[PW91] HfSiC2 (P3m1), (11-20) surface, 6.7 Å film: VBM depth below vacuum = 3.78 eV